DFT results

We ran r²SCAN on the (10-11) surface of Ni3Cu2 (space group R-3m) (8.5 Å film) and found that its electron work function is 4.56 eV.
When a (110) film of W2PtPd3 (about 9 Å thick (on the ordered crystal's own axes)) is calculated with r²SCAN, the electron work function is 5.14 eV.
When TaW4(100) surface (space group I4/m, tetragonal) (film 14.2 angstroms in thickness) is calculated with LDA, the electron work function is 4.24 eV.
When the (110) surface of RhCu4Al5 (space group P4/m) (4.6 Å film) is calculated with r²SCAN, the electron work function is 4.27 eV.